Calculated properties

1. tetragonal GaHfIrSc (space group P4mm, #99): DFT-r2SCAN Sc-3d N(EF) per eV per Sc atom 0.51, Hf-5d N(EF) per eV per Hf atom 0.52, Ir-5d N(EF) per eV per Ir atom 0.53, Ga-4s N(EF) per eV per Ga atom 0.049, Ga-4p N(EF) per eV per Ga atom 0.13
2. HgGe2Br4 (space group Cm): DFT-HSE06 theoretical minimum vertical gap between the valence and conduction bands 2.38 eV, theoretical E_gap with SO coupling 2.27 eV, theoretical minimum direct band gap with spin-orbit coupling 2.32 eV
3. rhombohedral Al3RuY2 (space group R-3m, #166): DFT-r2SCAN imaginary part of the interband dielectric function at 0.5 eV 46, imaginary part of the interband dielectric function at 0.75 eV 55, imaginary part of the interband dielectric function at 1 eV 42, imaginary part of the interband dielectric function at 1.25 eV 29, imaginary part of the interband dielectric function at 1.5 eV 20, imaginary part of the interband dielectric function at 2 eV 15
4. KLi2UBr6 (space group C2/c): r²SCAN+U ΔHf -1.78 eV/atom
5. monoclinic LiMo2NpO8 (space group C2, #5): r²SCAN+U width of the fully spin-polarized energy window below the VBM 2.73 eV, width of the fully spin-polarized energy window above the CBM 0.24 eV
6. trigonal CdCl6InPu (space group P-31c, #163): r²SCAN+U magnetization M 0.56 μB per atom
7. tetragonal HfMg4Zn5 (space group P4/mmm, #123): DFT-r2SCAN density of states at the Fermi energy 0.30 per eV per atom
8. tetragonal MgPRb (space group P4/nmm, #129): r²SCAN+SOC VB spin splitting 0.00 meV, VB spin-splitting coefficient α 0.00 eV Å, magnitude of the conduction-band spin splitting 0.00 meV, conduction-band spin-splitting coefficient α 0.00 eV Å